Simulation summary

[DFT (LDA)] ZrO2:Gd (Pca2₁, 12.5% cation-site substitution, 3.12% of O sites vacant for charge balance), (001) film at 0% biaxial strain, one quasi-random Zr28Gd4O62 cell, single domain, axis 1 the long one and 3 along the polarization as counted from fluorite (remark: not checked against measurements; a more distorted form of the stress-free polar phase is lower): elastic stiffness C11 = 302 GPa, elastic stiffness C22 = 374 GPa, elastic stiffness C33 = 387 GPa, elastic stiffness C23 = 145 GPa, elastic stiffness C13 = 132 GPa, elastic stiffness C12 = 153 GPa
[DFT-r2SCAN] Zn and Hf co-doped wurtzite Al0.75Sc0.25N (2.08% and 2.08% of cation sites, respectively), stress-free, one quasi-random Al34Sc12HfZnN48 cell, single domain (remark: not checked against measurements): elastic stiffness C11 = 323 GPa, elastic stiffness C12 = 144 GPa, elastic stiffness C13 = 127 GPa, elastic stiffness C33 = 248 GPa, elastic stiffness C44 = 102 GPa
[r2SCAN+rVV10] Ca and Zr co-doped wurtzite AlN (8.33% and 8.33% of cation sites, respectively), (0001) film at -3% biaxial strain, one quasi-random Al40Ca4Zr4N48 cell, single domain (remark: not checked against measurements): elastic stiffness C11 = 363 GPa, elastic stiffness C12 = 169 GPa, elastic stiffness C13 = 124 GPa, elastic stiffness C33 = 361 GPa, elastic stiffness C44 = 81 GPa
[DFT-r2SCAN] wurtzite Al0.67Sc0.33N with Be on 4.17% of the cation sites and O on 4.17% of the anion sites, stress-free, one quasi-random Al30Sc16Be2N46O2 cell, single domain (remark: not checked against measurements): elastic stiffness C11 = 296 GPa, elastic stiffness C12 = 139 GPa, elastic stiffness C13 = 125 GPa, elastic stiffness C33 = 208 GPa, elastic stiffness C44 = 101 GPa
[DFT-HSE06] o-ZrO2 (Pca2₁, polar) with 1.56% of O sites vacant and uncompensated, stress-free, Zr32O63 cell, single domain, axis 1 the long one and 3 along the polarization as counted from fluorite (remark: not checked against measurements): elastic stiffness C11 = 354 GPa, elastic stiffness C22 = 396 GPa, elastic stiffness C33 = 382 GPa, elastic stiffness C23 = 127 GPa, elastic stiffness C13 = 101 GPa, elastic stiffness C12 = 137 GPa
[r2SCAN+rVV10] cation–anion codoped Pca2₁ HfO2 (Y on 6.25% of cation sites, F on 3.12% of anion sites), stress-free, one quasi-random Hf30Y2O62F2 cell, single domain, axis 1 the long one and 3 along the polarization as counted from fluorite (remark: not checked against measurements): elastic stiffness C11 = 393 GPa, elastic stiffness C22 = 404 GPa, elastic stiffness C33 = 395 GPa, elastic stiffness C23 = 133 GPa, elastic stiffness C13 = 116 GPa, elastic stiffness C12 = 153 GPa
[DFT-HSE06] wz-GaN with Ge and compensating vacancies on 18.8% and 6.25% of the cation lattice sites, respectively, stress-free, one quasi-random Ga36Ge9N48 cell, single domain (remark: not checked against measurements): elastic stiffness C11 = 330 GPa, elastic stiffness C12 = 116 GPa, elastic stiffness C13 = 85 GPa, elastic stiffness C33 = 355 GPa, elastic stiffness C44 = 92 GPa
[DFT-HSE06] Lu-substituted wurtzite Al0.83Sc0.17N (16.7% cation-site substitution), stress-free, one quasi-random Al32Sc8Lu8N48 cell, single domain (remark: not checked against measurements): elastic stiffness C11 = 293 GPa, elastic stiffness C12 = 144 GPa, elastic stiffness C13 = 129 GPa, elastic stiffness C33 = 221 GPa, elastic stiffness C44 = 97 GPa
[DFT-r2SCAN] Ce-doped polar orthorhombic Hf0.5Zr0.5O2 (Pca2₁) with Ce on 12.5% of cation sites, (001) film at +2% biaxial strain, one quasi-random Hf14Zr14Ce4O64 cell, single domain, axis 1 the long one and 3 along the polarization as counted from fluorite (remark: not checked against measurements): elastic stiffness C11 = 182 GPa, elastic stiffness C22 = 349 GPa, elastic stiffness C33 = 340 GPa, elastic stiffness C23 = 110 GPa, elastic stiffness C13 = 53 GPa, elastic stiffness C12 = 55 GPa
[DFT (LDA)] wurtzite GaN with Zn on 16.7% of the cation sites and Hf on 16.7% of the cation sites, (0001) film at 0% biaxial strain, one quasi-random Ga32Zn8Hf8N48 cell, single domain (remark: not checked against measurements): elastic stiffness C11 = 301 GPa, elastic stiffness C12 = 141 GPa, elastic stiffness C13 = 121 GPa, elastic stiffness C33 = 274 GPa, elastic stiffness C44 = 76 GPa
[DFT (LDA)] wz-Zn0.67Mg0.33O with Y and compensating vacancies on 12.5% and 6.25% of the cation lattice sites, respectively, stress-free, one quasi-random Zn23Mg16Y6O48 cell, single domain (remark: not checked against measurements): elastic stiffness C11 = 149 GPa, elastic stiffness C12 = 96 GPa, elastic stiffness C13 = 84 GPa, elastic stiffness C33 = 149 GPa, elastic stiffness C44 = 35 GPa
[r2SCAN+rVV10] wurtzite GaN with Sb on 16.7% of the cation sites, stress-free, one quasi-random Ga40Sb8N48 cell, single domain (remark: not checked against measurements; the gap is narrow, which makes responses unsure): elastic stiffness C11 = 292 GPa, elastic stiffness C12 = 108 GPa, elastic stiffness C13 = 95 GPa, elastic stiffness C33 = 311 GPa, elastic stiffness C44 = 78 GPa